Calculated properties

| crystal | case | method | remark | result |
|---|---|---|---|---|
| amorphous ZrO2 between TiN(001) electrodes with 5.2 more O per nm² | Ti atom (bonded to 2 O at 1.88 to 1.90 Å and 5 N at 2.17 to 2.58 Å; 0.4 Å outside the electrode's outer plane) in a stack | LAK ΔSCF on r2SCAN geometries | atoms' shifts narrowly missed their lab check; one small model of the interface | Ti 2p3/2 binding energy relative to the Fermi level, calibrated to one measured line 456.25 eV; Ti 2p BE shift vs. the electrode-interior average 1.28 eV |
| pristine C54 TiSi2(001) | surface Ti atom (bonded to 8 Si, and to Cl of the adsorbate; level with the adsorbate-free surface's top heavy atom; one of 2 alike) beside reacted TaCl5 (split into Cl4Ta (on Si and Ti) and Cl (on Ti)), adsorbate coverage of 0.64 per nm² | r2SCAN ΔSCF on r2SCAN+rVV10 geometries | its lab check passed, but had no case like this; the thin slab distorts; the surface is metastable, as it has a lower form; its calibration, in a metal, may not carry over; other products may be lower | Ti 2p3/2 binding energy (referenced to the Fermi level, calibrated to one measured line) 453.96 eV |
| clean TiN(100) slab | surface Ti atom (bonded to 5 N, and to Si of the adsorbate; level with the adsorbate-free surface's top heavy atom) beside reacted SiH2Cl2 (split into ClH2Si (on Ti) and Cl (on Ti)), adsorbate coverage of 0.86 per nm² | PBEsol ΔSCF on r2SCAN+rVV10 geometries | its lab check passed, but had no case like this; its calibration, in a metal, may not carry over; other products may be lower | Ti 2p3/2 binding energy (referenced to the Fermi level, calibrated to one measured line) 454.74 eV |
| monoclinic HfO2(010) sandwiched between TiN(001) electrodes with an excess of 3.7 O atoms/nm² | Ti atom (bonded to 1 C at 1.88 Å and 5 N at 2.10 to 2.44 Å; bonded to the added C; 0.3 Å outside the electrode's outer plane) at C on O's site (2.2 Å into the monoclinic HfO2(010) from the electrode's outer plane) in a stack | r2SCAN ΔSCF | atoms' shifts narrowly missed their lab check; one small model of the interface | Ti 2p3/2 binding energy relative to the Fermi level, calibrated to one measured line 455.29 eV; Ti 2p BE shift vs. the mean BE inside the defect-free electrode 0.33 eV |
| pristine anatase TiO2(101) | surface Ti atom (bonded to 4 O, and to 2 F of the adsorbate; 0.6 Å below the adsorbate-free surface's top heavy atom) beside reacted F2 (split into 2 × F (on Ti)), adsorbate coverage of 0.86 per nm² | HSE06 ΔSCF on r2SCAN+rVV10 geometries | its lab check passed, but had no case like this; its calibration, in a metal, may not carry over; other products may be lower; less sure, as electrons probably drifted into a level that the hole pulls down; less sure for a transition metal in a compound | titanium 2p3/2 ionisation energy referred to the adsorbate-free surface's vacuum level after calibration against a single measured line 464.35 eV |